DFT (PBEsol) predicts that rhombohedral BrINa₂ in R-3m (remark: without LO-TO splitting) has a highest phonon wavenumber at q = 0 (without LO–TO splitting) of 183 cm^-1. HSE06+D3(BJ) predicts that 1T-PdS2 in P-3m1 has a density of states within about 0.4 eV of the Fermi energy of 0.220 states/eV per atom and a highest Γ-point phonon frequency of the simulation cell of 368.6 cm^-1. PET-OMAD-S (machine-learned potential) gives tetragonal HNa₂P in I4mm a second-order elastic constant C44 of 8.14 GPa, a ν (Hill average) of 0.272, a polycrystalline longitudinal sound velocity of 4.932 km/s, a v_t (polycrystal) of 2.758 km/s and a Debye temperature from elastic constants of 336.4 K. r²SCAN+D3(BJ)-ATM predicts that V5Ge in Cmmm (at 5 GPa) has a cell volume per atom of 12.9 Å³ per atom. optB88-vdW gives Lu3InC2F4 in Cm an average electron effective mass of 0.48 m_0. DFT (PBEsol) predicts that tetragonal Pt₂YZn in I4/mmm has a direction-averaged ρλ of 13.60 10⁻¹⁶ Ω m², a product of resistivity and electron mean free path in the ab plane of 26.64 10⁻¹⁶ Ω m², a ρ_0λ along c of 6.875 10⁻¹⁶ Ω m² and a ν (Hill average) of 0.376. SOGGA11 gives tetragonal Cd₃MgZn₄Zr₄ in I4mm a calculated band gap of 0.00 eV. DFT (PBEsol) predicts that trigonal As₂Na₂Zr in P-3m1 has a ΔE_f of -0.59 eV atom⁻¹. AM05 predicts that tetragonal Au₂SnY in I4/mmm has a cell volume per atom of 20.8 Å³ per atom. GFN1-xTB (tight binding) predicts that cooperite (PtS) (-2.4% biaxial strain in (110), no Poisson relaxation) (remark: doubtful: it relaxed to a cell whose proportions differ from the given one's by over 8%) has an E_strained − E_unstrained of 23.12 meV atom⁻¹ and an average in-plane normal stress (+ tensile, − compressive) of -8.779 GPa. DFT (r2SCAN) gives tetragonal B₂NP in P-4m2 (+2.4% equibiaxial strain in (110)) a cell volume per atom of 8.9 Å³ per atom. DFT (r2SCAN) predicts that triclinic AgBrCl₃Ga in P1 (+1% uniaxial strain parallel to [100]) has an E_strained − E_unstrained of 0.046 meV atom⁻¹ and a σ (uniaxial, tension positive) of 0.040 GPa. SCAN predicts that monoclinic Si₄TiWZr₂ in Pm has a density of states within about 0.2 eV of the Fermi energy of 0.470 states/eV per atom. SevenNet-0 (machine-learned potential) gives TiVNi6 in Cmmm a ΔE_f of -0.38 eV atom⁻¹. DFT (PBEsol) gives CaPdCuGa in R3m a cell volume per atom of 19.3 Å³ per atom. hybrid DFT (HSE06) gives tetragonal BeCdPbS₄Zn in I-4 a highest Γ-point phonon frequency of the simulation cell of 496.0 cm^-1.